DFT results

At the MACE-MPA-0 (machine-learned potential) level, MgH₁₂TeO₉ [R3, no. 146] shows a Voigt–Reuss–Hill shear modulus of 15.61 GPa, an isotropic Young's modulus in the Voigt–Reuss–Hill (VRH) scheme of 39.42 GPa, a C11 of 73.77 GPa, a C12 of 34.00 GPa, a C13 of 10.33 GPa and a C33 of 29.15 GPa.
At the HISS level, C16H8Br2P2O2 [P21/c] (remark: doubtful: the cells may differ in a second way, such as a distortion that only some of them made, so their differences needn't come from the stated change) shows a calculated direct gap Eg,dir of 1.691 eV and a harmonic average of the effective mass of holes over crystal directions of 0.645 m_0.
At the PBEsol level, ordered PbS₀.₆₂₅Se₀.₁₂₅Te₀.₂₅ [P2/m, no. 10] shows an enthalpy of formation of -0.48 eV/atom.
According to EAM (force field), Pt₇Co₂ [P3̄1m, no. 162] (remark: without LO-TO splitting) has a top zone-centre optical mode of 222 cm-1.
At the WC level, ordered Mg₀.₄Hg₀.₆Te [I4̄m2, no. 119] (remark: doubtful: the gap is so narrow that the bands may be inverted) shows a conduction-band effective mass of 0.03 m_0.
According to vdW-DF2, CuNiLa₂ [Amm2, no. 38] (remark: doubtful: it includes the strain energy of another functional's geometry) has an enthalpy of formation of -0.28 eV/atom.
According to r²SCAN, ordered RbSr₀.₅Ca₀.₅As₀.₅P₀.₅ [Pm, no. 6] (+3% uniaxial strain along [100], other dimensions held) has a harmonic average of the effective mass of holes over crystal directions of 1.231 m_0, a strain energy of 3.348 meV per atom and a uniaxial stress (+ tensile, − compressive) of 1.007 GPa.
At the HSE06 level, Gd₂CN₂O₂ [P3̄m1, no. 164] (+1.5% biaxial strain in the (0001) plane) shows a harmonic average of the effective mass of holes over crystal directions of 3.100 m_0 and a largest single-site spin moment (m_max) of 6.929 μB.
According to r²SCAN+rVV10, WMoPd4 [P4/mmm] (+4.5% shear strain between [001] and [110]) has an electronic density of states near the Fermi level (within about 0.2 eV) of 0.717 states/eV per atom.
According to MACE-MPA-0 (machine-learned potential), Al₄NiGdGe₂ [R3̄m, no. 166] has a minimum optical phonon frequency ω_min at the Γ point (imaginary modes negative) of 73.46 cm-1.
At the HSE03 level, Ni₃IrZr₂Si₄ [P4̄m2, no. 115] shows an electronic density of states near the Fermi level (within about 0.2 eV) of 0.263 states/eV per atom.
At the HSE06+D3(BJ) level, C₆Br₃F₃ [C2/c, no. 15] shows a calculated Eg of 4.07 eV.
At the HSE06+D3(BJ) level, C₇H₄Br₂Se [P2₁/m, no. 11] shows an enthalpy of formation of 0.17 eV/atom.
According to PBEsol, SnSiO₃ [R3m, no. 160] has a volumetric mass density of 6.497 g/cm³, an average nearest-neighbor distance of 1.933 Å, an a-axis length of 5.200 Å and a unit cell dimension c of 6.377 Å.
According to EAM (force field), CoNi7 [P-6m2] has a bulk modulus B of 161 GPa.
According to B1WC, Cd₂PbK₂Te₄ [C2/m, no. 12] has a calculated direct gap Eg,dir of 2.158 eV.
According to r²SCAN-L, Ta2Au3 [I4/mmm] has a cell volume per atom of 17.7 Å³ per atom.
At the HISS+SOC level, BiCu₂Sr₂Sb [P4̄m2, no. 115] (on the lattice of Ca2Cu2BiSb) shows an electronic density of states near the Fermi level (within about 0.4 eV) of 0.038 states/eV per atom.
At the PBEsol level, RhCoHgAl [F-43m] (remark: doubtful) shows a largest single-site spin moment (m_max) of 0.227 μB.
According to HSE06, Cr₂Ca₆O [Fm3̄m, no. 225] (remark: not the ground state) has a cell volume per atom of 29.0 Å³ per atom.
According to HSE06, Mg3As2 [C2/m] has a volumetric mass density of 3.403 g/cm³, an average nearest-neighbor distance of 2.607 Å, an a-axis length of 16.20 Å, a b-axis lattice constant of 4.112 Å, a unit cell dimension c of 9.964 Å and a β angle of the conventional unit cell of 100.7 degrees. As measured, Mg3As2 (cubic, Ia-3) has a density of 3.148 g/cm³ (298 K).
At the AM05 level, ordered Mg₁.₅Zn₀.₅AlPN₄ [P1, no. 1] shows a conduction-band effective mass of 0.38 m_0.
At the vdW-DF3-opt2 level, ordered Hf₁.₅Zr₁.₅TaN [Fmmm, no. 69] shows an electronic density of states near the Fermi level (within about 0.2 eV) of 0.607 states/eV per atom.
At the TASK level, In₄NPAs₂ [P4̄m2, no. 115] shows a calculated direct gap Eg,dir of 0.193 eV.
At the r²SCAN level, Ca2MgNi4Al3 [P-4m2] shows a volumetric mass density of 4.056 g/cm³, an average nearest-neighbor distance of 2.554 Å, an a-axis length of 4.200 Å, a unit cell dimension c of 9.752 Å and an average first-shell bond length around the Ni site of 2.436 Å.
At the PET-MAD-S 1.6 (machine-learned potential) level, Ga5AlN3P3 [P3m1] (remark: without LO-TO splitting) shows a top zone-centre optical mode of 632 cm-1.
At the PET-OMat-S (machine-learned potential) level, MoTiZr₄N₆ [Amm2, no. 38] (remark: without LO-TO splitting) shows a top zone-centre optical mode of 652 cm-1.
According to r²SCAN, Pt₃Nb [I4/mmm, no. 139] (-1.2% biaxial strain in the (001) plane) has an out-of-plane strain normal to (001) of 1.427 %.
According to PBEsol, Ag₅Nb [P4/mmm, no. 123] has a cell volume per atom of 16.7 Å³ per atom.
According to PBEsol, ordered Cu₂HgSn₀.₅Ge₀.₅S₄ [Amm2, no. 38] has an a-axis length of 7.787 Å, a b-axis lattice constant of 7.784 Å, a unit cell dimension c of 10.67 Å, a volumetric mass density of 5.666 g/cm³ and an average nearest-neighbor distance of 2.320 Å.
According to LDA, Al₃Ga₄N₂As₅ [Imm2, no. 44] (remark: doubtful: it includes the strain energy of another functional's geometry) has an enthalpy of formation of -0.39 eV/atom.
At the rVV10 level, CH₃Cl [P2₁/c, no. 14] (remark: doubtful: the cells may differ in a second way, such as a distortion that only some of them made, so their differences needn't come from the stated change) shows a minimum optical phonon frequency ω_min at the Γ point (imaginary modes negative) of -71.10 cm-1.